Within r2SCAN+rVV10, polar orthorhombic (Pca21) Hf0.5Zr0.5O2 with Y on 6.25% of the cation sites and Ta on 6.25% of the cation sites ((001) film at -2% biaxial strain, one quasi-random Hf14Zr14Y2Ta2O64 cell, uniform polarization reversal through the tetragonal structure) is found to have a volume per cation site (at the transition state) of 32.80 Å³ and a calculated band gap (at the transition state) of 4.28 eV.
Mg-Zr co-doped wurtzite AlN with 16.7% Mg and 16.7% Zr on the cation sites (biaxially strained (+2%) (0001) film, single Al₃₂Mg₈Zr₈N₄₈ SQS, coherent polarization reversal through the layered hexagonal phase) was studied in r2SCAN+rVV10, where its volume per cation site (at the transition state) equals 21.06 Å³, its c/a ratio (at the transition state) equals 1.344 and its calculated band gap (at the transition state) equals 0.99 eV.
Within r2SCAN+rVV10, Pca2₁ HfO₂ with La on 6.25% and Ta on 6.25% of the cation sites (-2% biaxial strain relative to the polar phase's (001) plane, lowest-energy orientation for this phase, one Hf₂₈La₂Ta₂O₆₄ SQS cell) is found to have a volume per cation site of 33.68 Å³ and a mean in-plane stress (positive if tensile) of -1.1 GPa.
Within r2SCAN+rVV10, Pca2₁ HfO₂ with Mg on 6.25% and Mo on 6.25% of the cation sites (unstressed, a single quasi-random Hf₂₈Mg₂Mo₂O₆₄ supercell, uniform P reversal in which polar and spacer layers trade places) (remark: another path to the same state is lower) is found to have a volume per cation site (at the transition state) of 34.72 Å³ and a calculated band gap (at the transition state) of 2.47 eV.
ZrO₂:Sn (Pca2₁, Sn on 6.25% of cation sites) (film orientation (001), biaxial strain +2%, one Zr₃₀Sn₂O₆₄ SQS, switching path: uniform, polar ↔ spacer layer swap) was studied in r2SCAN+rVV10, where its volume per cation site (at the transition state) equals 35.10 Å³ and its calculated band gap (at the transition state) equals 4.33 eV.
Within r2SCAN+rVV10, polar o-HfO₂ with 6.25% of the cations replaced by Mg and 3.12% of the O sites left vacant as compensation (film orientation (111), biaxial strain -2%, one Hf₃₀Mg₂O₆₂ SQS, switching path: uniform, polar ↔ spacer layer swap) is found to have a volume per cation site (at the transition state) of 32.73 Å³ and a calculated band gap (at the transition state) of 4.50 eV.
Within r2SCAN+rVV10, Hf-doped zinc-blende Zn₀.₆₇Mg₀.₃₃O (4.17% of cation sites) with 4.17% compensating cation vacancies (stress-free, Zn₂₈Mg₁₆Hf₂O₄₈ SQS supercell, one configuration) is found to have a volume per cation site of 23.39 Å³.
Within r2SCAN+rVV10, cation-deficient wurtzite Zn₀.₆₇Mg₀.₃₃O with 2.08% of cation sites vacant to compensate La on 4.17% of cation sites (stress-free, one Zn₂₉Mg₁₆La₂O₄₈ SQS, homogeneous ferroelectric reversal along the path through the layered-hexagonal nonpolar reference) is found to have a volume per cation site (at the transition state) of 23.09 Å³, a c/a ratio (at the transition state) of 1.315 and a calculated band gap (at the transition state) of 2.15 eV.
Within r2SCAN+rVV10, Pca2₁ HfO₂ with Sr on 6.25% and Mo on 6.25% of the cation sites (zero stress, single Hf₂₈Sr₂Mo₂O₆₄ SQS, lowest-energy unconstrained switching path found, 32 f.u. reversed) (remark: the saddle is unconfirmed) is found to have a volume per cation site (at the transition state) of 34.08 Å³ and a calculated band gap (at the transition state) of 2.38 eV.
w-ZnS:Ca with Ca at 41.7% of cation sites (stress-free, Zn₂₈Ca₂₀S₄₈ SQS supercell, one configuration) was studied in r2SCAN+rVV10, where its volume per cation site equals 45.93 Å³, its c/a ratio equals 1.471 and its mean internal parameter u equals 0.4072.
Within r2SCAN+rVV10, Mg,W co-doped antipolar orthorhombic Pbca Hf₀.₅Zr₀.₅O₂ with 6.25% Mg and 6.25% W on the cation sites (stress-free, Hf₁₄Zr₁₄Mg₂W₂O₆₄ SQS supercell, one configuration) is found to have a volume per cation site of 32.89 Å³.
ZrO₂:Ti (Pca2₁, Ti on 12.5% of cation sites) ((111)-oriented film at 0% epitaxial strain, biaxial, one Zr₂₈Ti₄O₆₄ special quasirandom structure, uniform switching through the Pbcm phase, oxygen ions passing through the cation planes) was studied in r2SCAN+rVV10, where its volume per cation site (at the transition state) equals 32.75 Å³ and its calculated band gap (at the transition state) equals 3.40 eV.
rock salt GaN with Be on 16.7% of the cation sites and Ge on 16.7% of the cation sites (stress-free, one quasi-random Ga32Be8Ge8N48 cell) was studied in r2SCAN+rVV10, where its volume per cation site equals 18.39 Å³.
polar o-HfO₂ with 6.25% of the cations replaced by Sc and 1.56% of the O sites left vacant as compensation (-1% biaxial strain relative to the polar phase's (111) plane, lowest-energy orientation for this phase, one Hf₃₀Sc₂O₆₃ SQS cell) was studied in r2SCAN+rVV10, where its volume per cation site equals 32.78 Å³ and its mean in-plane stress (positive if tensile) equals -3.9 GPa.
polar o-HfO₂ with 6.25% of the cations replaced by Sr and 3.12% of the O sites left vacant as compensation ((001)-oriented film at 0% epitaxial strain, biaxial, one Hf₃₀Sr₂O₆₂ special quasirandom structure, uniform switching through the Pbcm phase, oxygen ions passing through the cation planes) was studied in r2SCAN+rVV10, where its volume per cation site (at the transition state) equals 33.11 Å³ and its calculated band gap (at the transition state) equals 3.95 eV.
GaN, layered hexagonal, buckling suppressed by constraint, cation-site dopants Zn (8.33%) and Si (8.33%) (wz (0001) in-plane lattice, ε∥ = -2%, 1 SQS, Ga₄₀Zn₄Si₄N₄₈) was studied in r2SCAN+rVV10, where its volume per cation site equals 22.19 Å³, its c/a ratio equals 1.722 and its mean in-plane stress (positive if tensile) equals -24.2 GPa.
polar o-ZrO₂ co-doped with cation-site Sc (3.12%) and anion-site H (1.56%) (zero stress, single Zr₃₁ScO₆₃H SQS, lowest-energy unconstrained switching path found, 32 f.u. reversed) was studied in r2SCAN+rVV10, where its volume per cation site (at the transition state) equals 33.90 Å³ and its calculated band gap (at the transition state) equals 4.55 eV.
zinc blende GaN with Li on 2.08% of the cation sites and Si on 4.17% of the cation sites (stress-free, one quasi-random Ga45Si2LiN48 cell) was studied in r2SCAN+rVV10, where its volume per cation site equals 22.42 Å³.
Hf₀.₂₅Zr₀.₇₅O₂:Ge (Pca2₁, Ge on 3.12% of cation sites) (zero stress, single Zr₂₄Hf₇GeO₆₄ SQS, lowest-energy unconstrained switching path found, 32 f.u. reversed) was studied in r2SCAN+rVV10, where its volume per cation site (at the transition state) equals 33.76 Å³ and its calculated band gap (at the transition state) equals 4.64 eV.
Within r2SCAN+rVV10, rock salt AlN with Li on 16.7% of the cation sites and Ta on 16.7% of the cation sites (stress-free, one quasi-random Al32Li8Ta8N48 cell) is found to have a volume per cation site of 17.70 Å³.
Within r2SCAN+rVV10, Na-B co-doped wurtzite ZnO with 8.33% Na and 8.33% B on the cation sites (stress-free, Zn₄₀Na₄B₄O₄₈ SQS supercell, one configuration) is found to have a volume per cation site of 23.12 Å³, a c/a ratio of 1.583 and a mean internal parameter u of 0.3791.
Within r2SCAN+rVV10, wurtzite AlN with Mg on 16.7% of the cation sites and Hf on 16.7% of the cation sites ((0001) film at +3% biaxial strain, one quasi-random Al32Mg8Hf8N48 cell, lowest unconstrained path found for polarization reversal in 48 formula units) is found to have a volume per cation site (at the transition state) of 23.08 Å³, a c/a ratio (at the transition state) of 1.440 and a calculated band gap (at the transition state) of 2.12 eV.